Computed values

K₃U₂VTe₆ [C2/m] by r²SCAN+rVV10 -> formation energy per atom -1.12 eV atom⁻¹
Fe₂PdPt [Cmmm] by r²SCAN -> formation energy per atom -0.24 eV atom⁻¹